Compound, Symmetry, Case, Functional, Remark, Result
vapor-phase conversion of ScHBr₂ and BH₃ into ScH₂Br and BH₂Br by exchange of ligands, -, -, collision-limit rate theory on ωB97M-V//ωB97X-D3(BJ), "not checked against measurements; no saddle was found, and the real rate may be far lower; the pair may be trapped as a complex", log₁₀ of an upper limit to the reaction efficiency per collision at 100 °C in the high-pressure limit -18.4; log₁₀ of an upper limit to the reaction efficiency per collision at 200 °C in the high-pressure limit -14.4; log₁₀ of an upper limit to the reaction efficiency per collision at 300 °C in the high-pressure limit -11.8; log₁₀ of an upper limit to the reaction efficiency per collision at 400 °C in the high-pressure limit -9.9
N(CH₃)₂ loss from Al(CH₂CHCH₂)(N(CH₃)₂)* to give Al(CH₂CHCH₂)* + N(CH₃)₂* on NiAl(100) (Al-terminated), -, -, optB88-vdW//rev-vdW-DF2, the same calculation in rev-vdW-DF2 missed its lab check, forward activation barrier from the adsorbed reactant 0.76 eV
wurtzite ZnO alloyed with Mn at 33.3% of the cation sites, -, "zero pressure, single Zn₃₂Mn₁₆O₄₈ SQS realization, uniform (no nucleation or domain walls) switching through the layered hexagonal structure", LDA, "not checked against measurements; an electronic state is unsure; a structure has almost no gap, so the k-mesh may be too coarse", "energy barrier to polarisation reversal, ΔEb 91.2 meV per formula unit; energy of the switched state relative to the initial state, with the dopant sites unchanged 0.2 meV per formula unit"
"oxygen-deficient ferroelectric o-phase Hf₀.₅Zr₀.₅O₂ (Pca2_1), uncompensated, O-site vacancy fraction 1.56%", -, "film orientation (001), 0% biaxial strain, single quasi-random Hf₁₆Zr₁₆O₆₃ supercell, lowest unconstrained path located for switching 32 formula units", HSE06 on r²SCAN+rVV10 geometries, not checked against measurements; a path that begins at a vacancy wasn't tried, "energy barrier to polarisation reversal, ΔEb 39.4 meV per formula unit"
an O vacancy with added H near the interface of orthorhombic Hf0.5Zr0.5O2(100) on amorphous SiO2, -, 1.9 Å into the amorphous SiO2 from interface 1, HSE06, one site in one model; shallow levels aren't counted; the passivant doesn't stay bonded at the defect; a nearby site is lower; a lower state of another sort isn't counted, thermodynamically stable charge state at EF = E_VBM of orthorhombic Hf₀.₅Zr₀.₅O₂ 3 e; preferred charge state with EF at the bottom of the conduction band of orthorhombic Hf₀.₅Zr₀.₅O₂ -1 e
pre-reaction complex of the gas-phase protolysis MoI₄ + CH₃CH(CH₃)OH → Mo(CH₃CH(CH₃)O)I3 + HI, -, 2S+1 = 3, r²SCAN-D4//ωB97X-D3(BJ), not checked against measurements, relative enthalpy at 298 K (vs. separated reactants) -54.2 kJ mol⁻¹
tetragonal NbP, I4₁md, "self-supporting film (orientation (100), thickness 0.67 nm), 4 layers of atoms, upper face decorated with ordered chlorine adatoms (2.6 nm⁻²), J ∥ [001], T = 300 K", PBEsol on rescaled r²SCAN geometries, not checked against measurements, ballistic electrical conductance per unit width with a rigid -0.2 eV shift of the Fermi level 1.01 G₀/nm; ballistic electrical conductance per unit width with a rigid -0.1 eV shift of the Fermi level 1.71 G₀/nm; ballistic electrical conductance per unit width with a rigid +0.1 eV shift of the Fermi level 1.94 G₀/nm; ballistic electrical conductance per unit width with a rigid +0.2 eV shift of the Fermi level 1.83 G₀/nm
"aminated monoclinic HfO2(001), with 3.8 bridging NH2 and 3.8 bridging OH per nm²", -, "reaction N-H* + SiH3(NiPr2) → N-SiH3* + HNiPr2 (first ligand exchange), simulation cell of area 1.06 nm²", r²SCAN+rVV10, -, new Si-N bond length in the product 1.74 Å
gaseous NiCp(OH), -, name: (cyclopentadienyl)(hydroxo)nickel, G0W0@ωB97X-D3(BJ)//ωB97X-D3(BJ), not checked against measurements, "ionisation energy of occupied level 13, counted from the highest, degenerate levels grouped 13.5 eV; ionisation energy of occupied level 14, counted from the highest, degenerate levels grouped 13.9 eV; ionisation energy of occupied level 15, counted from the highest, degenerate levels grouped 14.1 eV; ionisation energy of occupied level 16, counted from the highest, degenerate levels grouped 14.2 eV; ionisation energy of occupied level 17, counted from the highest, degenerate levels grouped 15.7 eV; ionisation energy of occupied level 18, counted from the highest, degenerate levels grouped 15.9 eV"
"SiH2Cl2 adsorbed on AlN(10-10), with one NH2 on each top Al and one H on each top N", -, "coverage 1.08 per nm², intact", r²SCAN+rVV10, "not checked against measurements; partly dissociated, with a bond stretched by over 18%", "adsorption energy, defined as E(adsorbate/surface) − E(surface) − E(free adsorbate) -1.03 eV"
adsorbed CH₂CHCHCH₂ on the (100) surface of rhodium, -, A = 1.16 nm², RPBE//rev-vdW-DF2, -, "mean energy of adsorption per adsorbed species at 0.9 nm⁻² (more negative = stronger binding, zero = unbound) -1.38 eV; mean energy of adsorption per adsorbed species at 1.7 nm⁻² (more negative = stronger binding, zero = unbound) -1.33 eV; mean energy of adsorption per adsorbed species at 2.6 nm⁻² (more negative = stronger binding, zero = unbound) -1.16 eV; mean energy of adsorption per adsorbed species at 3.4 nm⁻² (more negative = stronger binding, zero = unbound) -0.94 eV"
α-cristobalite SiO₂(101) slab with 4.9 single Si–OH groups per square nanometer of surface, -, "reaction Zn-O-H* + AlMe3 → Zn-O-AlMe2* + CH4 (next cycle's ligand exchange; following O-H* + ZnMe2 → O-ZnMe* + CH4 and then O-ZnMe* + H2O → O-Zn(OH)* + CH4; the grafted Zn is bonded to one O and one OH of the surface), simulation cell of area 1.63 nm²", r²SCAN+rVV10, -, saddle-point distance R(H···C) of the bond formed in the reaction 1.50 Å; saddle-point distance R(Al···O) of the bond formed in the reaction 1.84 Å; saddle-point distance R(O···H) of the bond broken in the reaction 1.18 Å; saddle-point distance R(Al···C) of the bond broken in the reaction 2.12 Å; lower bound for the imaginary frequency ν‡ at the saddle point 1111 cm-1
gas-phase reaction MoO₂(NH₂)Cl + NH₃ → MoO₂(NH₂)₂ + HCl, -, -, ωB97X-D3(BJ), -, entropy of reaction at 298 K and 1 bar -6.3 J/(mol K); ZPE correction to ΔH_rxn -10.6 kJ mol⁻¹
4H-SiC, P63mc, "C on Si's site next to vanadium (V, which isn't a vacancy) on Si's site, 4H polytype, charge -1, spin 1, on the quasi-cubic site of Si and the quasi-cubic site of Si, about C1 symmetry, nucleus: Si with 4 C at 1.85 to 1.91 Å, 3.06 Å from the atom with the most spin", HSE06, -, Voronoi atomic spin population ρ 0.008 electrons; site-projected net spin of s character (PAW sphere) 0.004 electrons; p-orbital spin population in the atom's PAW sphere 0.003 electrons
diamond-cubic Ge, Fd-3m, "interstitial B, charge -1, no free-carrier scattering, 1e20 defects/cm³", HSE06 (partly with r²SCAN force constants) + T-matrix and Boltzmann transport, "the same calculation in r2SCAN missed its lab check on dopants that give free carriers; rough, as its electronic state depends on the k-points", lattice thermal conductivity κL at 300 K for a boundary mean free path of 20 nm 6.15 W/(m K); lattice thermal conductivity κL at 300 K for a boundary mean free path of 100 nm 10.8 W/(m K); lattice thermal conductivity κL at 300 K for a boundary mean free path of 1000 nm 16.6 W/(m K)
a-InGaZnO (In:Ga:Zn = 3:2:1), -, "In atom (bonded to 6 O; 3.70 Å from the defect) at an O vacancy (charge +2; the missing O was bonded to 1 In, 2 Ga and 1 Zn; nearest metals Zn at 2.4 Å, Ga at 2.5 Å, In at 2.8 Å, Ga at 2.9 Å and Ga at 3.5 Å)", r2SCAN, "such values missed their lab check, which had only other elements; a learned potential made the glass", nuclear quadrupole interaction constant C_Q(¹¹⁵In) -65 MHz; EFG tensor asymmetry 0.88
Zn2SnO4, P4122, "interstitial As, in the growth that favours it most, with chemical potentials relative to the elements of 0 eV for As", r²SCAN with HSE06 band edges, a lower state may be missing; the guest may have taken a host atom's site; an unsure finite-size correction; not checked against measurements, "E_f(q = +5, EF = E_VBM) -6.62 eV"
amorphous Ta3N5, -, "one He atom, at one cell's bottleneck, in a ring of 4 Ta and 4 N atoms, centred 1.84 Å from the nearest atom of the undisturbed glass, closest contact He to N 2.04 Å", PBE0-D3(BJ) on r²SCAN+rVV10 geometries, not checked against measurements; a learned potential made the glass; bonds of the glass change, "activation energy of permeability (peak of the lowest-barrier path across the glass, gas-phase reference) 1.85 eV; bottleneck energy of the easiest diffusion path through the glass, relative to the most stable site 1.58 eV"
In-adatom-stabilized clean InN(0001)-(2×2) surface, -, "neutral Y atom on In's site, surface supercell of 1.30 nm²", r²SCAN+rVV10, its electronic state is in doubt, mean Y–host nearest-neighbor distance in the fifth atomic layer 2.25 Å
bare α-Al2O3(0001), -, "N atom (in C8H24N4Ta; bonded to 2 C and Ta, and to Al of the surface; one of 2 alike) of reacted Ta(NMe2)5 (split into C8H24N4Ta (on Al and O) and C2H6N (on Al)), coverage 0.73 per nm²", HSE06 ΔSCF on r²SCAN+rVV10 geometries, not checked against measurements; other products may be lower, "ΔBE(N 1s) referenced to N with 2 C neighbors and one Ta neighbor in gaseous Ta(NMe2)5, 5-atom average 1.48 eV"
Ga substituting for Si near the Si₃N₄/Al₀.₂₅Ga₀.₇₅N interfaces on both polar faces, -, "2.8 Å into the amorphous Si3N4 from interface 2, the N face, (000-1), of Al0.25Ga0.75N against Si3N4, at a site bonded to 4 N", HSE06, one site in one model; a metastable level; not converged with the cell's size; this method missed its lab check, defect level above the Al₀.₂₅Ga₀.₇₅N VBM for a change of charge from 0 to -1 with atoms frozen in the initial-state geometry 2.78 eV; reorganisation energy released in charge state -1 after vertical charge transition from 0 1.29 eV; defect level above the Al₀.₂₅Ga₀.₇₅N VBM for a change of charge from -1 to 0 with atoms frozen in the initial-state geometry 0.81 eV; reorganisation energy released in charge state 0 after vertical charge transition from -1 0.68 eV; mass-weighted displacement ΔQ between charge states 0 and -1 2.5 amu^½ Å
gas-phase protolysis ScCp2Cl + HI → ScCp2I + HCl, -, -, collision-limit rate theory on ωB97M-V//ωB97X-D3(BJ), "this method missed its lab check on rates; no saddle was found, and the real rate may be far lower", upper bound on log10 k_HPL at 100 °C (k in cm³/molecule/s) -10.3; upper bound on log10 k_HPL at 200 °C (k in cm³/molecule/s) -10.2; upper bound on log10 k_HPL at 300 °C (k in cm³/molecule/s) -10.1; upper bound on log10 k_HPL at 400 °C (k in cm³/molecule/s) -10.1
trigonal Pd₂Al₃, P3̄m1, "O at a vacancy of Pd near Pd on Al's site, replacing one 1a Al atom", RPBE, not checked against measurements; probably only metastable against splitting into two defects, "E_f − E_f(O_i–V_Al), with V_Al on the 1a site -0.44 eV"
SiHCl₃* → SiCl₃* + H* on Si-terminated tetragonal WSi₂(112) with 14.5 preadsorbed Si atoms/nm², -, A = 1.24 nm², rev-vdW-DF2, not checked against measurements; an adsorbed state may be short-lived; the surface itself rearranges; the search may have missed a lower arrangement of the layer, energy of reaction with all species adsorbed separately -1.53 eV